At the HSE06 level, the point defect V_O in rhombohedral perovskite AlLaO3 (charge-state-specific ground-state geometry) (remark: rough, as the host's stress is far from linear; not checked against measurements) shows a ∂(ε(+1/0) − E_VBM)/∂P of -4 meV/GPa and a pressure coefficient of the energy separation from the (+1/0) level up to the CBM of -6 meV/GPa.

According to HSE06, Pt on Si's site in α-quartz SiO2 (P3221) (in its lowest form at each charge) (remark: a doubtful state; depends on the cell's size; not checked against measurements) has a ∂(ε(0/-1) − E_VBM)/∂P of 80 meV/GPa and a pressure coefficient of the energy separation from the (0/-1) level up to the CBM of 25 meV/GPa.

At the HSE06 level, Si on Ga's site next to a vacancy of O in InGaZnO4 (P2/m) (with its cations ordered, in its lowest form at each charge) (remark: the pair may not be bound; an unsure charge correction; its two charges lie on unlike sites or axes; not checked against measurements) shows a ∂(ε(+3/+1) − E_VBM)/∂P of -51 meV/GPa and a pressure coefficient of the energy separation from the (+3/+1) level up to the CBM of 74 meV/GPa.

According to HSE06, the V_In-N_O associate in bixbyite In2O3 (Ia-3, No. 206) (charge-state-specific ground-state geometry) (remark: an unsure charge correction; its two charges lie on unlike sites or axes; not checked against measurements) has a ∂(ε(+4/+2) − E_VBM)/∂P of -28 meV/GPa and a pressure coefficient of the energy separation from the (+4/+2) level up to the CBM of 65 meV/GPa.

At the HSE06 level, the point defect V_Hf in HfO4Si (I41/amd, No. 141) (charge-state-specific ground-state geometry) (remark: a doubtful state; an unsure charge correction; not checked against measurements) shows a ∂(ε(-2/-4) − E_VBM)/∂P of 19 meV/GPa and a pressure coefficient of the energy separation from the (-2/-4) level up to the CBM of 6 meV/GPa.

At the HSE06 level, a vacancy of Ti in anatase TiO2 (I41/amd) (in its lowest form at each charge) (remark: a doubtful state; an unsure charge correction; not checked against measurements) shows a ∂(ε(0/-4) − E_VBM)/∂P of -5 meV/GPa and a pressure coefficient of the energy separation from the (0/-4) level up to the CBM of 4 meV/GPa.

At the HSE06 level, the V_O-V_O associate in HfO2 (Pca21, No. 29) (charge-state-specific ground-state geometry) (remark: an unsure charge correction; its two charges lie on unlike sites or axes; not checked against measurements) shows a ∂(ε(-2/-4) − E_VBM)/∂P of 19 meV/GPa and a pressure coefficient of the energy separation from the (-2/-4) level up to the CBM of -10 meV/GPa.